Computed values

Compound; Case; Functional; Remark; Result
W(110) (clean surface); "reaction [S]* + Hf(NEtMe)4 → NEtMe* + [S]Hf(NEtMe)3* (Hf(NEtMe)4 = tetrakis(ethylmethylamido)hafnium) at a full inhibitor layer of butanethiol (bound by BuSH → C4H9* + S* + ½ H2; 2.7 per nm²), A = 1.48 nm² per cell"; optB88-vdW//r²SCAN+rVV10; not checked against measurements; "reaction energy (from the separated reactants to the adsorbed products) -0.82 eV; reaction energy (from the separated reactants to the separated products) 3.70 eV"
the reaction HCOOH* → HCOO* + H* on Rh(111) precovered with 4.0 CH3C per nm²; 1.01 nm² cell; rev-vdW-DF2; not checked against measurements; reaction energy (each species adsorbed separately) -0.65 eV
Ru(0001) (clean surface); "reaction toluidine → C7H8N* + H* (by C-H scission; toluidine = p-toluidine), A = 1.01 nm² per cell"; RPBE//r²SCAN+rVV10; not checked against measurements; reaction energy (from the separated reactants to the adsorbed products) -0.54 eV
elementary step SiH2Br2* + * → SiHBr2* + H* on NbSi2(10-12) with Si termination; -; rev-vdW-DF2; not checked against measurements; reaction energy (each species adsorbed separately) -0.41 eV
otherwise clean Si(001)-2×1, strained by −1.5% in its plane; "reaction BH2* → BH* + H* (decomposition of an adsorbed fragment; the group's H moves to a surface Si atom that is three or more bonds from its site, and its B atom bonds to a surface Si atom that is two bonds from its site) at the two atoms of one dimer (Si-BH2 and Si-H), 2.29 nm² cell"; r²SCAN+rVV10; "not checked against measurements; a state with two lone dangling bonds may have a lower, spin-polarized form; the initial surface has a lower form; the surface rearranged as it relaxed"; reaction energy -0.91 eV
bare Mo(110); reaction RuO4 → RuO3* + O* (dissociative adsorption), 1.12 nm² cell; RPBE//r²SCAN+rVV10; "not checked against measurements; other bonds change too"; reaction energy (from the separated reactants to the product) -7.49 eV
Al(CH3)2Cl(a) → Al(CH3)2(a) + Cl(a) on the Al-terminated (001) face of θ-CuAl2; -; RPBE//rev-vdW-DF2; this method puts whole depositions too far uphill; reaction energy (each species adsorbed separately) 0.33 eV
surface dissociation step B2(ad) → 2 B(ad) on iridium(111); -; r²SCAN+rVV10//rev-vdW-DF2; not checked against measurements; reaction energy (each species adsorbed separately) -0.21 eV
the reaction CH3N(CH3)CHCHN(CH3)CH3* + O* → CH3N(CH3)CHCN(CH3)CH3* + OH* on Co(0001); -; r²SCAN+rVV10//rev-vdW-DF2; not checked against measurements; reaction energy (each species adsorbed separately) -0.20 eV
the reaction CH3CHCH* → CH3CCH* + H* on Al-terminated RuAl(100); -; r²SCAN+rVV10//rev-vdW-DF2; "not checked against measurements; the program warned about an electronic state"; reaction energy (each species adsorbed separately) 0.61 eV
clean C54-TiSi2(001); "reaction Mo(NMe2)4 → C8H23MoN4* + H* (by C-H scission; Mo(NMe2)4 = tetrakis(dimethylamido)molybdenum), A = 1.57 nm² per cell"; rev-vdW-DF2//r²SCAN+rVV10; "not checked against measurements; other bonds change too; the slab has a lower form"; reaction energy (from the separated reactants to the adsorbed products) -3.78 eV
the reaction Hf(MeCp)(NH2)* → Hf(MeCp)(NH)* + H* on Hf/N-terminated HfN(100); -; rev-vdW-DF2; "this method puts whole depositions too far uphill; the program warned about an electronic state"; reaction energy (each species adsorbed separately) -0.21 eV